At the DFT-r2SCAN level, Li<sub>2</sub>Ca<sub>3</sub>Sc<sub>4</sub>O<sub>8</sub> (space group No. 164) shows a polarised reflectance contrast ΔR at 555 nm of 1 points.